DFT results

Within one-shot HSE06 on r2SCAN+rVV10 orbitals and geometries, a polar o-phase (Pca21) ZrO2 (101) film with 8 layers of metal ions and vacuum on both sides (top and bottom surfaces each with 1 adsorbed HF per 37 Å² cell, polar direction c) (remark: not checked against measurements; includes the effect of the field from its faces' net charge; the bare film is only metastable; it may have no barrier to the lower form; only metastable) is found to have a binding energy per adsorbed HF relative to the pristine film (negative for favorable binding) of -2.690 eV.